DFT results

With rev-vdW-DF2, we obtain for a neutral Mo-on-Ti antisite in TiMoS4 [P-6m2] (24-atom cell, from the pure elements) a defect formation enthalpy ΔHf of 1.47 eV. With PBE, we obtain for a neutral Si vacancy (V_Si) (site 9 of 11) in monoclinic GeSi11 [No. 8] (36-site supercell, μ_Si at the Si-rich limit) (remark: doubtful: it includes the strain energy of another functional's geometry) a defect formation enthalpy ΔHf of 3.21 eV. Calculations on a neutral Se vacancy (V_Se) in zinc-blende cadmium selenide [No. 216] (32-site supercell, μ_Se at the Se-rich limit) with r2SCAN yield a defect formation enthalpy ΔHf of 3.24 eV. Calculations on a neutral Mg vacancy (V_Mg) (site 1 of 2) in hexagonal intermetallic SrMg2 [No. 194] (36-site supercell, μ_Mg at the Mg-rich limit) with PBE (remark: doubtful: it includes the strain energy of another functional's geometry) yield a defect formation enthalpy ΔHf of 1.08 eV. Calculations on a neutral Te vacancy (site 5 of 6) in a sheet of BiSb3Te6 (20-atom cell, from the pure elements) with LDA (remark: doubtful: it includes the strain energy of another functional's geometry) yield a defect formation enthalpy ΔHf of 1.27 eV. Calculations on a neutral Zr vacancy (V_Zr) in orthorhombic zirconium titanium nitride (ZrTiN) [No. 65] (24-atom host supercell, chemical potentials taken from the elemental phases) with PBE (remark: doubtful: it includes the strain energy of another functional's geometry) yield a defect formation enthalpy ΔHf of 3.73 eV. With SevenNet-l3i5 (machine-learned potential), we obtain for a neutral Te vacancy (V_Te) in trigonal NbWS3Te [No. 156] (biaxially strained by +0.8% in the (0001) plane (ordered-cell indices), supercell of 24 atoms, chemical potentials of the pure elements) (remark: doubtful: it includes the strain energy of another functional's geometry) a defect formation enthalpy ΔHf of 1.25 eV. With PBE+D3, we obtain for a neutral O vacancy (4-fold site) in CuGaGe2O6 [R3] (40-atom cell, from the pure elements) (remark: doubtful: it includes the strain energy of another functional's geometry) a defect formation enthalpy ΔHf of 2.67 eV.